Simulation summary

- Ti₄CrGa₃ (I4/mmm), vanadium substituting for Ti, 1 in 16: r²SCAN+SOC electronic DOS in a window of about ±0.4 eV centered on the Fermi energy 0.674 states/eV per atom
- TiAl₃ (C2/m), Nb_{Ti}, 1 in 9: HSE electronic DOS in a window of about ±0.4 eV centered on the Fermi energy 0.373 states/eV per atom
- Pd₂CuAl (I4/mmm), (100) facet, 10.0 Å film: HSE E_vac − E_F 4.46 eV
- Nb₁₀MoW (C2/m): GGA-PBEsol V/N 17.1 Å^3/atom
- LaY₂Ni₄Zn₂ (C2/m): GGA-PBEsol calculated energy band gap 0.00 eV
- Zr₂ZnAl (Amm2): BEEF-vdW (remark: doubtful: it includes the strain energy of another functional's geometry) E_form -0.33 eV atom⁻¹
- LaZr₂Ir₂ (I4/mmm), (100) facet, 9.0 Å film: r²SCAN electronic DOS in a window of about ±0.2 eV centered on the Fermi energy 1.192 states/eV per atom
- GaGeSb (P3̄m1), Vac_{Ge}×, 24-atom cell, from the pure elements: HSE (remark: doubtful: it includes the strain energy of another functional's geometry) defect formation energy 2.26 eV
- SnPt₃SSe₇ (P3m1), Vac_{Pt}× (site 3 of 3), 48-atom cell, from the pure elements: r²SCAN (remark: doubtful: it includes the strain energy of another functional's geometry) defect formation energy 3.59 eV
- HfBiTe (R-3m), sheet, 3 layers: optB88-vdW electronic DOS in a window of about ±0.2 eV centered on the Fermi energy 0.466 states/eV per atom
- NbCoCu (Amm2): BEEF-vdW electronic DOS in a window of about ±0.4 eV centered on the Fermi energy 1.280 states/eV per atom, spin polarization near E_F -7.78 %, largest single-site spin moment (m_max) 1.100 Bohr magnetons
- Nb2PdSi2 (P4/mbm), Hf substituting for Nb, 1 in 12: r²SCAN+SOC (remark: doubtful: it includes the strain energy of another functional's geometry) substitution energy E_sub -0.56 eV
- Pd5Au7 (C2/m), (100) surface, 6.4 Å film: PET-OMat-S (machine-learned potential) surface energy σ 1.17 J/m2
- InTe (Fm3̄m), Sb_{In}, 6.25% Sb: r²SCAN-L (remark: doubtful: the k-mesh, or the interpolation on it, may be too coarse) electronic DOS in a window of about ±0.4 eV centered on the Fermi energy 0.460 states/eV per atom
- MgYAlGe2 (P3m1), (11-20) surface, 4.2 Å film: HSE valence band maximum below the vacuum level 4.38 eV
- Hf4Ti2CN5 (P1), neutral Hf vacancy (site 2 of 4), 24-atom cell, from the pure elements: MACE-MPA-0 (machine-learned potential) defect formation energy 3.23 eV
- Ti₃AsSe₃ (P6₃/m): r²SCAN+rVV10 V/N 21.5 Å^3/atom
- Ti6N (P-31m), neutral Ti interstitial, 28-atom cell, N-rich: PET-OMAD-S (machine-learned potential) defect formation energy 3.22 eV
- Ta2NbC3 (P-3m1), (10-10) surface, 10.9 Å film: PET-OMAD-S (machine-learned potential) surface energy σ 3.62 J/m2
- CaScTiPt₂ (I4̄m2), (100) facet, 13.1 Å film: LDA E_vac − E_F 3.65 eV
- MgZrSn (P4/nmm), (001) facet, 7.8 Å film: r²SCAN E_vac − E_F 4.17 eV
- RhPt₂Ga₂ (P3̄m1), (112̄0) facet, 8.2 Å film: HSE E_vac − E_F 4.80 eV
- Cs₂ThBr₅I (I4mm), I_{Br}× (5-fold site), 36-atom cell, from the pure elements: r²SCAN+D3(BJ)-ATM defect formation energy 0.58 eV
- Ti₄MoSi₃ (Cmmm), Vac_{Si}× (next to 1 Mo, 3 Si and 8 Ti), 32-atom cell, from the pure elements: PET-OMat-S (machine-learned potential) defect formation energy 2.03 eV